DFT results

ordered Hf0.5Zr0.5O2 [Pc], F_O-W_Hf associate, polar orthorhombic phase, Hf and Zr in alternate (001) planes, charge +1, spin 1, on the O site with 2 Hf and 1 Zr at a mean 2.11 Å, about C1 symmetry, nucleus: Hf with 7 O at 2.05 to 2.26 Å, 3.48 Å from the atom with the most spin by PBEsol on HSE06 geometries => local spin population from Voronoi analysis 0.007 electrons
Rh(111) (clean surface), Ti atom (in I3Ti; bonded to 3 I, and to 4 Rh of the surface) of reacted TiI4 (split into I3Ti (on Rh) and I (on Rh)), coverage = 1.01/nm2 by RPBE ΔSCF on r2SCAN+rVV10 geometries (remark: its lab check passed, but had no case like this; its calibration, in a metal, may not carry over; other products may be lower; less sure for a transition metal in a compound) => Ti 2p3/2 BE (vs. EF, one-point calibration to experiment) 454.37 eV
reaction Ru(cymene)(chd)* + O* → Ru(cyclo[C(C(CH3)2)CHCHC(CH3)CHCH])(chd)* + OH* on Ru(0001) precovered with 7.5 O per nm², 1.59 nm² cell, chd: 1,3-cyclohexadiene, cymene: p-cymene by rev-vdW-DF2 => breaking C-H bond distance at the TS 1.46 Å, forming H-O bond distance at the TS 1.13 Å, ν_imag of the transition state (magnitude, slab frozen) 837 cm-1, net Bader charge on the adsorbate in the activated complex 0.00 e, ΔZPE‡ (forward) -0.18 eV
one F atom on free-standing monolayer 1H-MoS2 with two S vacancies, one in each face and as close as they can be by transition-state theory on r2SCAN+rVV10 (remark: not checked against measurements; bonds of the sheet break open; only between two bound sites, not for getting free; leaving the opening costs more; rough, by a factor of ten or more; no tunnelling) => log₁₀(k/s⁻¹) for through-sheet barrier crossing from the landing site at 25 °C -23.1, base-10 logarithm of the rate prefactor in s⁻¹ for passing through the sheet from the landing position, T = 25 °C 12.7, log₁₀(k/s⁻¹) for through-sheet barrier crossing from the landing site at 400 °C -3.1, base-10 logarithm of the rate prefactor in s⁻¹ for passing through the sheet from the landing position, T = 400 °C 12.8
4H-SiC [P63mc], Sc_Si-v_C associate, at the h site of C and the k site of Si, spin moment 0 μB in charge state +1 and 1 μB in charge state 0 by HISS + one-dimensional multiphonon theory with HSE06 coupling (remark: from an extrapolated curve; other routes probably dominate; such values missed their lab check badly, and real capture can be far faster) => direct MPE electron capture cross section at 300 K (initial charge +1) 4.8e-20 cm²
hexagonal La2O3 [P-3m1], Y_La-H_i associate, charge -1, Cs symmetry, local vibrational mode: the highest of 4 by r2SCAN => ω_harm 1007 cm-1, harmonic vibrational frequency (70-site supercell, single k-point) 1013 cm-1, harmonic LVM frequency ω after D-for-H substitution at the defect 733 cm-1
free-standing (100) slab of antipolar orthorhombic (Pbca) HfO2 with 6 cation layers, (a, b, c) = (10.0, 5.2, 5.0) Å for indexing, 2:1 F-for-O exchange on both faces, 1 O replaced per face per 26 Å² cell by HSE06 on r2SCAN+rVV10 geometries (remark: not checked against measurements; the bare film is only metastable) => reaction energy relative to the bare film per O replaced by 2 F, consuming HF and releasing H2O (negative if favorable) -2.506 eV, change in ionization potential relative to the bare film (from the bulk VBM, averaged over both surfaces) 1.33 eV
gas-phase oxidative addition Cu(hfac) + N2H4 → Cu(hfac)(NH2)2, hfac: hexafluoroacetylacetonate by ωB97X-D3(BJ) => Hirshfeld atomic charge q(Cu) in the product 0.64 e
an O vacancy near the interface of SiO2 on the polar faces of GaN, 1.2 Å into the amorphous SiO2 from interface 1, the Ga face, (0001), of GaN against SiO2, total charge +2, reaction: H in the O vacancy + H on a nearby anion → the vacancy + H2 by r2SCAN (remark: one path at one site in one model; an end point may not be fully relaxed; not checked against measurements) => forward energy barrier 0.48 eV, reverse activation energy 0.68 eV, reaction energy (negative = exothermic) -0.19 eV
hydroxylated monoclinic ZrO2(001), with 7.5 bridging OH per nm², band of the antisymmetric C-H stretch of CH3 bonded to Si (6 modes per cell) at the reacting site after the step O-H* + SiMe3(NMe2) → O-SiMe3* + HNMe2, 1.1 nm² cell by PBEsol (remark: the product may have lower forms) => mean internuclear distance r of the bonds taking part in the stretch 1.104 Å
α-cristobalite SiO2(101) with 4.9 single silanols per nm², reaction O-SiHMe2* + NH3 → O-SiMe2(NH2)* + H2 (co-reactant's ligand exchange; following O-H* + SiH2Me2 → O-SiHMe2* + H2; the grafted Si is bonded to one O of the surface), 1.63 nm² cell by HSE06-D3(BJ)//r2SCAN+rVV10 => calculated thin-slab band gap with surface states for the starting surface 7.05 eV, position of the slab's highest filled level on the vacuum scale prior to the reaction step -8.27 eV, lowest unoccupied eigenvalue of the slab prior to the step (E_vac = 0) -1.22 eV, calculated electronic gap of the thin slab model with its surface states in the TS structure 5.21 eV, calculated thin-slab band gap including surface states after the reaction and removal of any gaseous product 6.60 eV, position of the slab's highest filled level on the vacuum scale following the reaction and release of any volatile product -7.61 eV
amorphous oxide of Ga and Zn in the atomic ratio 1:2, Ga atom (bonded to 4 O at 1.79 to 1.88 Å), quenched sample no. 3, free of defects by r2SCAN with semicore states (remark: such values missed their lab check; a learned potential made the glass; the sign means little, as η is near 1) => quadrupole interaction constant C_Q of the ⁷¹Ga nucleus -15.4 MHz
F/Si(111), coverage 1.3 F nm⁻², adsorbed on the clean 2×2 adatom/rest-atom reconstruction, removal of one surface atom as SiF(g), 1.53 nm² supercell by RPBE//r2SCAN+rVV10 (remark: not checked against measurements; an upper bound) => minimum removal energy over the sites sampled, any ligands coming from the surface 4.05 eV
ordered GeSe0.75S0.25 [P-1], Re_Ge center, ordered alloy, Wyckoff 2i, site coordination 1 S + 2 Se, d_avg = 2.53 Å by DD-RSH-CAM => E_ZPL (electron capture, initial charge 0) 0.77 eV, Franck–Condon shift for electron capture at charge 0 0.21 eV, ⟨ħω⟩ (e⁻ capture, initial q = 0) 22 meV, HR factor S, lower limit (e⁻ capture, charge state 0) 9.3, classical NMP barrier (e⁻ capture, initial charge state 0) 0.38 eV, emission peak energy for radiative electron capture in charge state 0 0.56 eV
gas-phase reaction Hf(CH3O)(MeCp)2(CH3) + cyclo[NHSiH2NHSiH2] → Hf(NHSiH2NHSiH2(cyclo[C(CH3)CHCHCHCH]))(CH3O)(MeCp)(CH3), second reactant: a molecular model of a silazane ring of two Si; surface modeled: silicon nitride by PW6B95-D3(BJ)//ωB97X-D3(BJ) (remark: not checked against measurements; another of the model's groups binds in the highest saddle, which may lie too low; a structure keeps a stray imaginary mode; part of the path wasn't followed, so the barrier may be higher) => 298 K activation enthalpy for the singlet channel measured from the separated-reactant asymptote 77.7 kJ/mol
polar orthorhombic (Pca21) Hf0.75Zr0.25O2 with Ge on 3.12% of the cation sites, unstressed, one Hf23Zr8GeO64 special quasi-random structure, single-domain, long axis labelled 1, positive 3 along the polarization relative to the fluorite parent phase by LDA (remark: not checked against measurements) => piezoelectric charge coefficient (d33) -2.7 pm/V, piezoelectric charge coefficient (d31) -2.2 pm/V, piezoelectric charge coefficient (d32) -2.0 pm/V, piezoelectric charge coefficient (d15) -2.5 pm/V, piezoelectric charge coefficient (d24) 8.4 pm/V, effective d33,f of a film clamped by its substrate, along c -4.07 pm/V
Al(CH3)F2* → Al(CH3)F* + F* on the Al-terminated NiAl(100) surface by r2SCAN+rVV10//rev-vdW-DF2 (remark: the same calculation in rev-vdW-DF2 missed its lab check) => transition-state energy relative to the adsorbed reactant 0.56 eV, saddle-point energy with respect to the gaseous reactant -2.33 eV
zinc-blende ZnSe [F-43m], Au on Zn's site, charge -1, atom: Se with 3 Zn at 2.41 Å and 1 Au at 2.58 Å, 2.6 Å from the defect by PBEsol ΔSCF on r2SCAN geometries (remark: such values missed their lab check, which had only other elements) => Se 3d core-level shift relative to the perfect crystal -0.62 eV
RuTi [Pm-3m], V_Ti–Cl complex by PBEsol on rescaled r2SCAN geometries (remark: not checked against measurements) => log10 of the vacancy concentration per host atom required to trap 50% of the Cl at 100 °C -57.9, log10 of the vacancy concentration per host atom required to trap 50% of the Cl at 400 °C -32.8, log10 of the vacancy concentration per host atom required to trap 50% of the Cl at 800 °C -21.2
wurtzite ZnO, Sb_Zn center, net spin moment: 0 μB for charge +3, 1 μB for charge +2, metastable defect configuration for charge +2 by HISS (remark: one charge is never the lowest (negative U); this method missed its lab check) => charge-state transition level (3+/2+) referenced to the VBM 2.53 eV, charge-state transition level (3+/2+) under the CBM 0.93 eV
wurtzite GaN [P63mc], F_N-Ge_Ga associate, spin state with total moment 0 μB for defect charge +3 and 1 μB for defect charge +2 by DD-r2SCAN (remark: one charge is never the lowest (negative U); the pair isn't bound at some charges; one vibration describes it poorly; such barriers missed their lab check, and real ones can be far lower) => classical hole-capture energy barrier from the crossing of the configuration-coordinate curves, initial charge +2 0.01 eV
breaking of the Ga-N bond in a cluster model of GaN, GaCl2(H2O)-NHGa(OH)2(H2O), by HF with H3O⁺ participation in the aqueous phase, route starting with metal binding of the new group, in 1 M pre-associated etchant with 3 extra explicit solvent waters by B3LYP-D4/C-PCM (remark: this method missed its lab check; the metal has fewer neighbors than in many solids, so may react far more easily than its film; the metal may hold too few waters; ωB97M-V's barriers on metals are below measured ones; forms with a further bridge, which can be much lower, were left out) => rise in G at 25 °C evaluated between the same two points as the ωB97M-V barrier 67.8 kJ/mol
H-Ge(111) surface with each top Ge atom singly terminated, etch step (*Ge)GeH(OH)2 → *GeH + Ge(OH)2(g) (Ge(OH)2 leaving), cell area 1.25 nm² by transition-state theory on HSE06-D3(BJ)//r2SCAN+rVV10 (remark: r2SCAN+rVV10 missed its lab check on barriers) => log10 of the first-order rate constant (s⁻¹) for crossing the reaction barrier at 25 °C -19.0, log10 of the first-order rate constant (s⁻¹) for crossing the reaction barrier at 250 °C -5.0, log10 of the first-order rate constant (s⁻¹) for crossing the reaction barrier at 600 °C 2.4
the reaction Ni(CH3C(O)CHC(CH2)O)* → Ni* + CH3C(O)CHC(CH2)O* on Al-terminated Ni2Al3(10-11) by harmonic transition-state theory on RPBE//rev-vdW-DF2 (remark: the saddle is mainly another motion than the bond's breaking) => log10(kf/s⁻¹) at 200 °C 8.0, log10(kf/s⁻¹) at 300 °C 9.1, log10(kf/s⁻¹) at 400 °C 9.9, log10 kb (s⁻¹ per site, unit coverages) at 300 °C 3.4